DFT results

Cu3 La1 Pd1 Pr3 (space group #25) was studied in r²SCAN, where its mean atomic volume equals 24.6 Å³ per atom. The (1 0 0) surface plane of Ca1 Ni4 P2 (space group #136) (ISPIN = 1) was studied in r²SCAN, where its surface formation energy equals 1.60 J m-2. Cr1 Cs1 O7 V2 (space group #13) was studied in r2SCAN+U with the gap of HSE06, with independent particles, where its extinction coefficient κ of the film at a wavelength of 365 nm equals 0.10 and its index of refraction of the film at 365 nm equals 2.47. Within r2SCAN+U, PdCr2O6 (space group P42/mnm) is found to have a modulus of rigidity of 98 GPa and an E of 258 GPa. Ga1 Na1 Te2 (space group #140) was studied in HSE06 with spin-orbit coupling where it matters, at 300 K, where its hole density-of-states effective mass (HSE06) equals 1.42 m_e. Be1 Hg4 S5 (space group #82) was studied in r²SCAN, where its magnetic moment per atom equals 0.00 Bohr magnetons per atom. Within r²SCAN, Ca1 Sr1 Zn2 (space group #26) is found to have a clean-limit λ_L (r2SCAN, SOC-corrected where applicable) of 63 nm, an intrinsic coherence length ξ_0 (r²SCAN, SOC-corrected where applicable) of 2089 nm, a λ⟨ω²⟩ (r2SCAN, with any SOC correction) of 57 meV² and a r2SCAN logarithmically averaged phonon energy ħω_log, with the spin-orbit coupling correction if any of 9.5 meV. Within r2SCAN+rVV10, SrPrCuSe3 (space group Pnma) is found to have a ΔH_f of -1.78 eV per atom.